Relaxed structures from a DFT study of a Ge dangling bond (backed by two Si and one Ge) near the interface of SiO2 on relaxed Si0.75Ge0.25(001)

They can include metastable forms and reference structures, such as a clean host or a free molecule. Learned potentials proposed many of the starting structures, and made any amorphous part.

A reaction's end (Ge24H5O73Si112, net moment 1 μB), relaxed in r2SCAN:
214
Lattice="10.9898 0 0 0 10.9898 0 0.0872 0.6446 30.3031" pbc="T T T"
H 2.73 8.358 0.025
O 10.646 5.245 0.131
O 10.914 0.387 0.295
O 5.274 9.135 0.443
O 3.5 10.967 0.379
Ge 6.601 1.219 0.537
Ge 1.729 7.334 0.542
Si 4.69 4.714 0.705
Si 6.564 6.277 0.717
Si 0.951 1.55 0.834
Si 9.862 10.209 0.772
Si 9.503 4.375 0.89
Si 5.767 8.239 1.731
Si 2.732 0.415 1.798
Si 5.594 2.919 1.936
Si 2.874 5.712 1.883
Si 0.108 8.514 1.915
Si 8.201 0.22 2.041
Si 10.816 2.978 2.191
Si 8.205 5.678 2.251
Si 4.207 7.111 3.234
Si 1.535 9.84 3.231
Si 4.146 1.623 3.26
Si 1.441 4.352 3.257
Si 9.686 7.165 3.31
Si 6.94 9.681 3.268
Si 9.521 1.56 3.481
Si 6.929 4.171 3.463
Ge 5.501 0.129 4.597
Si 2.799 2.987 4.644
Si 2.856 8.471 4.635
Ge 0.066 0.155 4.664
Ge 0.05 5.713 4.66
Ge 5.504 5.661 4.679
Si 8.338 8.468 4.714
Si 8.272 2.921 4.881
Ge 6.864 1.501 6.128
Ge 1.441 1.607 6.055
Si 4.125 4.309 6.09
Si 9.68 4.335 6.115
Ge 1.455 7.111 6.057
Ge 6.947 7.061 6.069
Si 4.157 9.801 6.069
Si 9.678 9.802 6.107
Si 2.811 0.197 7.433
Si 2.789 5.69 7.449
Si 5.539 8.453 7.43
Si 8.308 0.164 7.475
Si 5.494 2.938 7.461
Si 0.054 2.963 7.453
Si 8.308 5.686 7.472
Si 0.048 8.448 7.468
Si 4.142 1.575 8.821
Si 9.664 1.585 8.79
Si 1.431 4.311 8.806
Si 6.926 4.287 8.792
Si 4.16 7.082 8.776
Si 9.649 7.079 8.819
Si 1.443 9.821 8.792
Si 6.925 9.789 8.805
Si 2.823 8.467 10.139
Si 2.799 2.961 10.169
Si 8.323 2.95 10.152
Ge 5.512 5.668 10.155
Ge 11.012 5.664 10.183
Si 8.278 8.448 10.172
Ge 0.039 11.18 10.184
Ge 5.551 11.184 10.19
Ge 1.442 7.094 11.535
Ge 1.443 1.61 11.6
Ge 6.979 1.611 11.6
Si 4.139 4.299 11.564
Si 9.637 4.279 11.584
Ge 6.904 7.072 11.575
Si 4.168 9.793 11.559
Si 9.622 9.797 11.551
Si 5.548 3.009 12.939
Si 2.78 5.665 12.916
Si 8.269 5.651 12.925
Si 10.97 8.417 12.874
Si 2.834 11.165 12.919
Si 11.021 2.973 12.99
Si 5.498 8.435 12.965
Si 8.34 11.172 12.976
Si 1.374 9.784 14.149
Si 4.253 1.568 14.238
Si 1.412 4.37 14.32
Si 4.082 7.047 14.29
Si 9.644 6.993 14.256
Si 6.953 9.761 14.284
Si 9.68 1.596 14.357
Si 6.858 4.411 14.351
Si 3.015 3.127 15.428
Si 2.632 8.391 15.546
Si 8.245 2.991 15.615
Si 8.336 8.383 15.623
Ge 0.078 11.111 15.666
Ge 5.628 11.166 15.666
Ge 11.024 5.728 15.786
Ge 5.487 5.858 15.795
H 2.316 1.982 16.754
Si 10.101 9.314 16.844
Ge 3.751 10.055 16.752
Si 7.077 1.558 17.008
Si 4.231 4.267 17.044
Si 0.866 7.675 16.957
Si 1.91 0.532 17.131
Si 6.917 7.276 17.132
Ge 9.701 4.124 17.155
O 10.801 2.774 17.617
O 8.305 0.924 17.917
O 7.551 6.119 18.086
O 3.237 5.003 18.17
O 6.381 8.418 18.197
H 4.034 9.556 18.154
Si 5.427 2.608 18.25
O 9.714 9.747 18.399
H 0.201 2.914 18.488
O 1.113 7.535 18.606
O 4.298 1.497 18.71
O 1.853 0.447 18.803
Si 8.719 5.408 18.942
Si 8.841 10.93 19.077
O 0.84 5.045 19.309
O 2.161 2.884 19.402
Si 2.341 4.468 19.404
Si 2.904 1.46 19.526
O 9.752 6.558 19.462
O 6.028 3.177 19.644
Si 0.366 6.56 19.66
Si 6.491 9.06 19.679
O 7.506 10.308 19.752
O 9.748 0.71 20.196
O 5.026 9.573 20.186
O 8.042 4.728 20.256
Si 6.576 4.223 20.726
O 2.971 4.877 20.824
O 5.519 5.44 20.822
O 7.007 7.968 20.775
O 3.751 7.383 20.872
O 3.217 1.14 21.069
O 0.775 6.857 21.188
Si 4.081 5.888 21.389
Si 4.194 8.851 21.385
Si 10.289 11.306 21.679
O 2.888 9.671 21.837
O 0.885 0.493 21.948
O 9.966 9.735 21.856
O 6.694 3.449 22.126
Si 2.464 11.207 22.162
Si 6.744 8.012 22.379
O 5.262 8.653 22.612
Si 0.42 6.607 22.742
O 9.481 1.159 22.793
O 4.015 5.836 22.997
O 6.864 6.518 22.954
O 10.905 5.117 23.136
O 10.095 7.465 23.072
O 7.837 8.916 23.14
Si 9.449 8.918 23.14
Si 6.32 3.085 23.65
O 1.724 6.963 23.642
O 2.973 0.552 23.653
O 4.968 2.227 23.759
Si 9.052 1.822 24.203
O 7.487 2.153 24.225
Si 3.087 6.307 24.24
O 9.906 3.153 24.426
Si 7.037 5.855 24.421
O 6.192 4.473 24.483
Si 10.031 4.745 24.456
O 9.949 9.523 24.519
O 8.592 5.471 24.572
Si 3.933 1.378 24.662
O 2.786 5.008 25.134
O 3.883 7.387 25.14
O 9.306 0.858 25.464
O 3.008 2.422 25.468
O 6.48 6.93 25.509
O 10.841 5.178 25.78
Si 10.059 10.472 25.785
O 4.689 11.43 25.754
O 0.649 10.715 26.015
Si 3.152 3.853 26.187
Si 5.11 7.506 26.201
O 5.204 9.045 26.695
O 4.607 4.037 26.863
O 9.407 9.778 27.096
Si 4.491 10.461 27.051
O 2.901 10.273 27.282
O 2.155 3.905 27.431
Si 10.576 5.14 27.366
Si 1.425 10.878 27.422
O 4.838 6.582 27.501
O 9.08 5.667 27.705
O 1.363 1.438 27.817
O 10.711 3.622 27.966
Si 5.136 5.063 27.993
O 0.667 6.164 28.025
O 6.71 4.719 28.108
Si 1.178 2.961 28.275
O 0.617 10.007 28.522
O 5.063 11.081 28.451
Si 10.05 9.522 28.556
Si 7.948 5.447 28.834
O 10.081 7.983 28.999
O 4.439 4.901 29.446
Si 0.317 6.977 29.388
O 7.37 6.827 29.504
H 7.397 2.395 29.606
O 9.235 10.344 29.681
O 1.552 3.047 29.837
O 8.561 4.496 30.012
Si 5.062 11.231 30.088

A reaction's end (Ge24H5O73Si112, net moment 1 μB), relaxed in r2SCAN:
214
Lattice="10.9898 0 0 0 10.9898 0 0.0872 0.6446 30.3031" pbc="T T T"
H 2.727 8.35 0.031
O 10.635 5.25 0.132
O 10.908 0.375 0.296
O 5.282 9.13 0.426
O 3.503 10.958 0.378
Ge 6.599 1.215 0.54
Ge 1.722 7.324 0.539
Si 4.686 4.709 0.699
Si 6.563 6.269 0.713
Si 0.948 1.539 0.825
Si 9.857 10.197 0.774
Si 9.5 4.369 0.89
Si 5.765 8.235 1.719
Si 2.73 0.407 1.794
Si 5.587 2.914 1.935
Si 2.87 5.704 1.881
Si 0.104 8.503 1.916
Si 8.198 0.212 2.042
Si 10.818 2.97 2.185
Si 8.199 5.669 2.252
Si 4.205 7.107 3.228
Si 1.532 9.832 3.229
Si 4.14 1.615 3.261
Si 1.44 4.341 3.259
Si 9.681 7.155 3.313
Si 6.936 9.673 3.266
Si 9.52 1.555 3.477
Si 6.922 4.164 3.464
Ge 5.497 0.121 4.597
Si 2.853 8.463 4.633
Ge 0.061 0.146 4.661
Si 2.793 2.976 4.652
Ge 0.048 5.703 4.661
Ge 5.498 5.656 4.677
Si 8.331 8.459 4.716
Si 8.269 2.913 4.878
Ge 6.862 1.494 6.127
Ge 1.431 1.591 6.062
Si 4.122 4.304 6.092
Si 9.677 4.325 6.115
Ge 1.454 7.103 6.056
Ge 6.94 7.053 6.072
Si 4.154 9.793 6.069
Si 9.674 9.795 6.108
Si 2.807 0.181 7.438
Si 5.533 8.446 7.434
Si 5.492 2.931 7.459
Si 0.044 2.952 7.46
Si 2.786 5.685 7.453
Si 8.306 5.676 7.471
Si 0.047 8.44 7.467
Si 8.305 11.147 7.478
Si 4.137 1.569 8.817
Si 9.653 1.575 8.807
Si 1.426 4.301 8.804
Si 6.925 4.278 8.792
Si 4.155 7.076 8.786
Si 9.647 7.073 8.816
Si 1.442 9.801 8.806
Si 6.921 9.783 8.806
Si 8.303 2.942 10.174
Si 2.798 2.954 10.169
Ge 11.002 5.649 10.179
Ge 5.519 5.664 10.153
Si 2.816 8.444 10.171
Si 8.278 8.444 10.171
Ge 0.042 11.17 10.189
Ge 5.538 11.175 10.189
Ge 1.444 1.607 11.603
Ge 6.941 1.598 11.619
Si 4.144 4.297 11.556
Si 9.633 4.276 11.59
Ge 1.431 7.049 11.559
Ge 6.908 7.067 11.576
Si 4.168 9.791 11.573
Si 9.624 9.787 11.551
Si 2.791 5.632 12.939
Si 8.271 5.655 12.934
Si 10.964 8.394 12.883
Si 2.84 11.177 12.938
Si 0.042 2.979 12.989
Si 5.518 3.011 12.966
Si 5.504 8.429 12.966
Si 8.336 11.169 12.969
Si 1.369 9.777 14.131
Si 4.221 1.583 14.296
Si 9.677 1.602 14.333
Si 4.087 7.045 14.291
Si 9.649 6.978 14.284
Si 6.97 9.752 14.274
Si 1.448 4.306 14.371
Si 6.862 4.409 14.353
Si 2.641 8.404 15.541
Si 8.257 2.997 15.613
Si 8.348 8.395 15.638
Ge 0.095 11.142 15.636
Ge 5.652 11.165 15.643
Ge 0.063 5.707 15.802
Ge 5.479 5.839 15.792
Si 2.721 2.914 15.869
Ge 3.769 10.089 16.711
Si 10.132 9.345 16.847
Si 2.042 0.748 16.862
H 1.659 3.356 16.902
Si 7.089 1.553 16.988
Si 0.88 7.689 16.95
Si 4.244 4.267 17.101
Si 6.9 7.285 17.136
Ge 9.677 4.133 17.188
O 10.626 2.715 17.768
O 8.299 0.886 17.888
O 7.532 6.154 18.119
O 6.333 8.429 18.183
H 3.972 9.68 18.157
Si 5.495 2.639 18.266
O 3.35 5.058 18.28
O 9.743 9.754 18.404
O 1.874 0.659 18.529
H 0.141 2.918 18.564
O 1.131 7.58 18.601
O 4.349 1.544 18.709
Si 8.715 5.45 18.957
Si 8.841 10.925 19.069
O 0.872 5.095 19.298
Si 2.913 1.506 19.442
O 9.768 6.599 19.44
O 2.203 2.945 19.462
Si 2.373 4.525 19.454
O 6.161 3.14 19.659
Si 0.38 6.604 19.651
Si 6.468 9.063 19.669
O 7.508 10.289 19.738
O 9.725 0.718 20.198
O 5.012 9.589 20.189
O 8.069 4.795 20.298
Si 6.625 4.214 20.753
O 5.505 5.373 20.84
O 6.977 7.962 20.762
O 2.928 4.923 20.91
O 3.794 7.376 20.883
O 3.17 1.049 20.958
O 0.773 6.91 21.181
Si 4.099 5.887 21.428
Si 4.195 8.855 21.393
Si 10.268 11.306 21.676
O 9.952 9.733 21.84
O 0.866 0.485 21.941
O 2.869 9.642 21.851
Si 2.446 11.19 22.12
O 6.768 3.445 22.155
Si 6.735 8.014 22.37
O 5.266 8.675 22.62
Si 0.443 6.64 22.737
O 9.464 1.145 22.803
O 6.852 6.518 22.943
O 4.06 5.863 23.037
O 10.931 5.149 23.125
O 10.124 7.492 23.102
O 7.836 8.906 23.127
Si 9.444 8.93 23.137
O 2.985 0.59 23.59
O 1.753 6.991 23.63
O 4.992 2.234 23.748
Si 6.354 3.081 23.669
Si 9.068 1.833 24.21
O 7.496 2.133 24.274
Si 3.099 6.333 24.255
O 9.899 3.185 24.366
Si 10.04 4.772 24.433
Si 7.044 5.866 24.413
O 6.222 4.472 24.496
O 9.911 9.572 24.508
Si 3.933 1.391 24.629
O 8.607 5.511 24.554
O 2.775 5.037 25.145
O 3.881 7.413 25.168
O 3.013 2.445 25.429
O 9.385 0.914 25.492
O 6.484 6.941 25.5
O 4.658 11.43 25.735
O 10.842 5.173 25.773
Si 10.078 10.49 25.787
O 0.679 10.663 26.009
Si 3.151 3.864 26.174
Si 5.125 7.521 26.208
O 5.232 9.062 26.697
O 4.605 4.054 26.852
Si 4.497 10.469 27.044
O 9.412 9.801 27.095
O 2.915 10.252 27.303
O 2.158 3.889 27.422
Si 10.575 5.125 27.357
Si 1.437 10.855 27.423
O 4.863 6.596 27.51
O 9.079 5.651 27.701
O 1.364 1.422 27.792
O 10.711 3.605 27.95
Si 5.139 5.069 27.989
O 0.667 6.144 28.026
O 6.708 4.708 28.111
Si 1.177 2.943 28.259
O 5.07 11.102 28.441
O 0.62 10.004 28.531
Si 10.051 9.522 28.552
Si 7.949 5.435 28.832
O 10.082 7.977 28.974
O 4.434 4.903 29.439
Si 0.312 6.97 29.379
O 7.375 6.816 29.504
H 7.399 2.394 29.612
O 9.232 10.329 29.684
O 1.548 3.026 29.822
O 8.563 4.485 30.011
Si 5.065 11.231 30.08

A reaction's end (Ge24H5O73Si112, net moment 1 μB), relaxed in r2SCAN:
214
Lattice="10.9898 0 0 0 10.9898 0 0.0872 0.6446 30.3031" pbc="T T T"
H 2.731 8.352 0.029
O 10.639 5.254 0.128
O 10.913 0.376 0.296
O 5.286 9.131 0.425
O 3.508 10.96 0.376
Ge 6.606 1.216 0.537
Ge 1.726 7.325 0.535
Si 4.692 4.71 0.7
Si 6.569 6.27 0.711
Si 0.954 1.54 0.823
Si 9.864 10.198 0.78
Si 9.507 4.371 0.888
Si 5.771 8.237 1.718
Si 2.736 0.409 1.793
Si 5.595 2.914 1.933
Si 2.875 5.706 1.879
Si 0.111 8.504 1.917
Si 8.203 0.215 2.043
Si 10.825 2.973 2.183
Si 8.205 5.67 2.251
Si 4.21 7.109 3.226
Si 1.539 9.833 3.228
Si 4.147 1.618 3.259
Si 1.446 4.344 3.258
Si 9.687 7.157 3.312
Si 6.941 9.675 3.265
Si 9.526 1.558 3.475
Si 6.928 4.166 3.462
Ge 5.503 0.124 4.595
Si 2.86 8.465 4.632
Ge 0.067 0.147 4.658
Si 2.8 2.978 4.651
Ge 0.053 5.706 4.66
Ge 5.503 5.657 4.675
Si 8.336 8.461 4.715
Si 8.276 2.915 4.877
Ge 6.869 1.497 6.125
Ge 1.438 1.591 6.059
Si 4.128 4.307 6.092
Si 9.682 4.328 6.113
Ge 1.459 7.106 6.055
Ge 6.944 7.054 6.07
Si 4.16 9.796 6.068
Si 9.68 9.797 6.105
Si 2.811 0.181 7.438
Si 5.538 8.448 7.432
Si 8.312 0.16 7.474
Si 5.498 2.934 7.458
Si 0.054 2.956 7.455
Si 2.791 5.688 7.454
Si 8.308 5.677 7.47
Si 0.051 8.443 7.466
Si 4.141 1.573 8.814
Si 9.664 1.581 8.797
Si 1.433 4.304 8.806
Si 6.927 4.281 8.795
Si 4.159 7.081 8.787
Si 9.651 7.073 8.812
Si 1.448 9.799 8.808
Si 6.927 9.784 8.801
Si 8.315 2.942 10.165
Si 2.809 2.961 10.171
Ge 5.518 5.67 10.157
Ge 11.006 5.654 10.178
Si 2.817 8.44 10.182
Si 8.281 8.442 10.165
Ge 0.053 11.18 10.182
Ge 5.537 11.173 10.18
Si 9.631 9.795 11.529
Ge 1.455 1.612 11.601
Ge 6.948 1.6 11.594
Si 4.145 4.307 11.57
Si 9.636 4.281 11.586
Ge 1.434 7.041 11.578
Ge 6.908 7.073 11.578
Si 4.165 9.795 11.576
Si 5.554 3.02 12.944
Si 8.273 5.656 12.932
Si 10.968 8.422 12.875
Si 2.856 11.195 12.945
Si 8.329 11.16 12.938
Si 0.046 2.981 12.982
Si 2.778 5.617 12.982
Si 5.499 8.432 12.969
Si 1.4 9.773 14.123
Si 4.264 1.611 14.283
Si 9.664 1.594 14.28
Si 9.652 7.001 14.254
Si 4.077 7.057 14.304
Si 6.977 9.749 14.267
Si 1.435 4.267 14.425
Si 6.872 4.409 14.365
Si 8.291 2.999 15.613
Si 2.648 8.43 15.569
Si 8.328 8.368 15.628
Ge 5.687 11.179 15.631
Si 2.835 2.829 15.733
Ge 0.064 5.761 15.774
Ge 5.45 5.822 15.8
Ge 10.985 11.239 15.795
Ge 3.783 10.143 16.698
Si 2.074 0.822 16.832
Si 10.101 9.297 16.849
H 10.387 1.044 17.032
Si 7.082 1.589 16.995
Si 0.884 7.699 16.968
Si 4.168 4.253 17.084
Si 6.882 7.264 17.137
Ge 9.72 4.215 17.151
O 11.022 3.052 17.603
O 8.244 0.963 17.991
O 7.528 6.135 18.116
H 3.984 9.743 18.148
O 3.207 5.038 18.207
O 6.331 8.417 18.185
Si 5.465 2.671 18.255
O 9.672 9.74 18.39
O 1.88 0.683 18.498
H 0.074 2.89 18.551
O 1.128 7.576 18.617
O 4.346 1.562 18.723
Si 8.728 5.466 18.962
Si 8.81 10.919 19.088
Si 2.904 1.511 19.443
O 0.823 5.111 19.393
O 2.181 2.94 19.496
Si 2.316 4.519 19.458
O 9.748 6.639 19.458
O 6.162 3.175 19.631
Si 0.361 6.635 19.687
Si 6.454 9.049 19.674
O 7.489 10.277 19.768
O 9.734 0.698 20.199
O 4.999 9.579 20.188
O 8.086 4.791 20.297
Si 6.632 4.225 20.744
O 5.519 5.391 20.837
O 6.961 7.944 20.762
O 3.163 1.025 20.95
O 2.949 4.92 20.88
O 3.784 7.374 20.875
O 0.754 6.98 21.209
Si 4.103 5.888 21.416
Si 4.184 8.849 21.394
Si 10.269 11.291 21.683
O 9.953 9.718 21.848
O 2.86 9.631 21.862
O 0.864 0.479 21.951
O 6.762 3.443 22.141
Si 2.444 11.181 22.123
Si 6.726 8.007 22.37
O 5.255 8.665 22.621
O 9.457 1.129 22.806
Si 0.442 6.669 22.761
O 6.856 6.515 22.949
O 4.053 5.859 23.026
O 10.939 5.168 23.119
O 7.823 8.909 23.121
O 10.122 7.503 23.163
Si 9.43 8.937 23.152
O 2.989 0.587 23.589
O 1.76 7.004 23.646
O 5.006 2.218 23.74
Si 6.357 3.082 23.659
Si 9.08 1.84 24.207
O 7.512 2.157 24.271
O 9.933 3.182 24.334
Si 3.108 6.333 24.253
Si 10.051 4.771 24.423
Si 7.046 5.857 24.415
O 6.208 4.471 24.486
O 8.604 5.481 24.549
O 9.873 9.607 24.516
Si 3.942 1.386 24.625
O 2.783 5.036 25.142
O 3.901 7.407 25.163
O 3.027 2.445 25.423
O 9.397 0.946 25.506
O 6.499 6.932 25.509
O 4.664 11.424 25.732
O 10.844 5.171 25.767
Si 10.072 10.511 25.797
O 0.677 10.659 26.008
Si 3.159 3.862 26.171
Si 5.138 7.517 26.211
O 5.24 9.058 26.698
O 4.611 4.053 26.853
Si 4.502 10.465 27.043
O 9.407 9.822 27.105
O 2.918 10.248 27.298
O 2.163 3.886 27.415
Si 10.579 5.123 27.352
Si 1.441 10.853 27.419
O 4.87 6.594 27.513
O 9.083 5.648 27.698
O 1.37 1.42 27.785
O 10.716 3.603 27.945
Si 5.144 5.067 27.992
O 0.67 6.142 28.021
O 6.713 4.704 28.114
Si 1.182 2.94 28.253
O 5.072 11.1 28.439
O 0.624 10.006 28.531
Si 10.054 9.527 28.555
Si 7.955 5.434 28.832
O 10.086 7.978 28.964
O 4.438 4.901 29.441
Si 0.315 6.972 29.372
O 7.382 6.815 29.502
H 7.405 2.394 29.609
O 9.236 10.326 29.693
O 1.552 3.023 29.816
O 8.57 4.484 30.011
Si 5.07 11.231 30.078

A reaction's end (Ge24H5O73Si112, net moment 1 μB), relaxed in r2SCAN:
214
Lattice="10.9898 0 0 0 10.9898 0 0.0872 0.6446 30.3031" pbc="T T T"
H 2.733 8.348 0.032
O 10.646 5.241 0.13
O 10.914 0.375 0.297
O 5.284 9.13 0.43
O 3.506 10.96 0.376
Ge 6.606 1.213 0.539
Ge 1.729 7.323 0.544
Si 4.691 4.711 0.699
Si 6.567 6.272 0.718
Si 0.953 1.54 0.825
Si 9.863 10.198 0.779
Si 9.506 4.368 0.89
Si 5.769 8.236 1.724
Si 2.735 0.408 1.794
Si 5.593 2.913 1.931
Si 2.876 5.703 1.886
Si 0.11 8.504 1.918
Si 8.203 0.212 2.045
Si 10.822 2.97 2.188
Si 8.206 5.67 2.252
Si 4.211 7.106 3.233
Si 1.538 9.832 3.23
Si 4.147 1.616 3.26
Si 1.445 4.34 3.263
Si 9.688 7.156 3.315
Si 6.941 9.673 3.27
Si 9.525 1.553 3.481
Si 6.928 4.163 3.461
Ge 5.503 0.122 4.599
Si 2.858 8.463 4.635
Ge 0.067 0.143 4.664
Si 2.801 2.973 4.655
Ge 0.054 5.705 4.663
Ge 5.505 5.652 4.679
Si 8.338 8.458 4.72
Si 8.272 2.913 4.878
Ge 6.868 1.493 6.13
Ge 1.439 1.587 6.064
Si 4.13 4.301 6.096
Si 9.68 4.327 6.113
Ge 6.947 7.049 6.074
Ge 1.461 7.103 6.06
Si 4.16 9.792 6.07
Si 9.682 9.792 6.112
Si 2.813 0.176 7.445
Si 5.539 8.444 7.431
Si 5.499 2.929 7.466
Si 0.049 2.953 7.452
Si 2.794 5.683 7.456
Si 8.311 5.673 7.476
Si 0.054 8.438 7.474
Si 8.313 11.146 7.479
Si 4.142 1.566 8.823
Si 9.665 1.58 8.8
Si 1.428 4.298 8.8
Si 6.932 4.275 8.802
Si 4.165 7.075 8.787
Si 9.653 7.069 8.822
Si 1.451 9.795 8.817
Si 6.927 9.778 8.803
Si 8.317 2.934 10.177
Si 2.797 2.955 10.167
Ge 11.01 5.642 10.184
Ge 5.525 5.665 10.161
Si 2.826 8.432 10.183
Si 8.283 8.442 10.171
Ge 0.053 11.182 10.186
Ge 5.544 11.164 10.188
Si 9.629 9.802 11.534
Ge 1.46 1.604 11.614
Ge 6.953 1.587 11.609
Si 4.136 4.299 11.553
Si 9.645 4.269 11.599
Ge 1.442 7.031 11.572
Ge 6.919 7.065 11.585
Si 4.179 9.78 11.582
Si 5.532 3.011 12.925
Si 8.288 5.651 12.942
Si 10.971 8.413 12.85
Si 2.863 11.175 12.946
Si 0.049 2.967 13.005
Si 2.792 5.612 12.978
Si 5.513 8.421 12.982
Si 8.336 11.156 12.971
Si 1.378 9.77 14.125
Si 4.265 1.596 14.288
Si 9.675 1.588 14.336
Si 6.852 4.399 14.332
Si 4.094 7.04 14.315
Si 9.673 7.006 14.256
Si 6.989 9.729 14.298
Si 1.458 4.259 14.423
Si 8.259 3.017 15.591
Si 2.655 8.421 15.557
Ge 0.09 11.116 15.63
Si 2.832 2.811 15.74
Si 8.346 8.341 15.666
Ge 5.693 11.169 15.655
Ge 0.108 5.771 15.764
Ge 5.486 5.81 15.806
Ge 3.75 10.156 16.697
Si 2.006 0.819 16.853
Si 10.112 9.329 16.857
Si 7.124 1.586 17.007
Ge 9.467 4.493 16.975
Si 0.891 7.713 16.972
Si 4.206 4.223 17.064
Si 6.856 7.294 17.186
O 8.393 1.003 17.945
O 10.834 2.531 17.882
H 10.036 2.005 18.037
O 6.269 8.527 18.137
H 3.935 9.735 18.142
O 3.268 5.027 18.198
Si 5.484 2.636 18.265
O 7.352 6.29 18.373
O 9.69 9.751 18.412
O 1.883 0.642 18.527
O 1.126 7.564 18.62
O 4.36 1.519 18.707
H 0.272 2.635 18.742
Si 8.647 5.52 18.949
Si 8.816 10.924 19.094
O 0.852 5.076 19.321
Si 2.924 1.488 19.437
O 2.202 2.928 19.437
Si 2.356 4.513 19.43
O 9.752 6.605 19.459
Si 6.41 9.11 19.643
O 6.104 3.161 19.667
Si 0.365 6.586 19.662
O 7.436 10.358 19.704
O 9.721 0.708 20.216
O 4.96 9.62 20.19
O 8.097 4.727 20.266
Si 6.633 4.216 20.747
O 6.953 8.027 20.74
O 2.972 4.91 20.858
O 5.54 5.402 20.86
O 3.79 7.381 20.872
O 3.166 1.047 20.96
O 0.767 6.898 21.19
Si 4.111 5.892 21.411
Si 4.168 8.862 21.394
Si 10.268 11.308 21.701
O 2.839 9.641 21.861
O 9.97 9.732 21.854
O 0.862 0.513 21.956
O 6.779 3.439 22.145
Si 2.441 11.196 22.128
Si 6.724 8.048 22.351
O 5.248 8.69 22.615
Si 0.426 6.635 22.744
O 9.447 1.142 22.816
O 6.867 6.553 22.926
O 4.035 5.866 23.019
O 10.921 5.141 23.128
O 10.097 7.481 23.097
O 7.827 8.942 23.107
Si 9.436 8.928 23.141
O 2.99 0.592 23.593
O 1.732 6.992 23.64
O 4.997 2.235 23.74
Si 6.35 3.096 23.66
Si 9.061 1.836 24.227
Si 3.088 6.335 24.249
O 7.497 2.171 24.291
O 9.919 3.171 24.388
Si 10.034 4.763 24.438
Si 7.038 5.881 24.391
O 6.192 4.499 24.461
O 8.591 5.485 24.541
O 9.901 9.554 24.52
Si 3.94 1.396 24.629
O 2.774 5.038 25.141
O 3.88 7.414 25.155
O 3.019 2.45 25.426
O 9.358 0.898 25.498
O 6.485 6.953 25.483
O 4.668 11.438 25.734
O 10.831 5.187 25.772
Si 10.066 10.481 25.794
O 0.666 10.668 26.007
Si 3.153 3.868 26.173
Si 5.124 7.526 26.196
O 5.226 9.065 26.686
O 4.607 4.059 26.849
Si 4.497 10.474 27.041
O 9.408 9.79 27.104
O 2.911 10.264 27.289
O 2.159 3.891 27.419
Si 10.574 5.135 27.358
Si 1.432 10.861 27.417
O 4.868 6.6 27.497
O 9.079 5.661 27.704
O 1.355 1.427 27.786
O 10.711 3.614 27.947
Si 5.142 5.075 27.986
O 0.67 6.151 28.023
O 6.711 4.712 28.11
Si 1.175 2.947 28.257
O 5.069 11.097 28.441
O 0.622 10.004 28.527
Si 10.054 9.519 28.56
Si 7.95 5.44 28.835
O 10.087 7.976 28.989
O 4.437 4.914 29.436
Si 0.32 6.969 29.383
O 7.375 6.82 29.505
H 7.407 2.39 29.61
O 9.236 10.331 29.689
O 1.548 3.027 29.819
O 8.565 4.488 30.012
Si 5.069 11.23 30.081
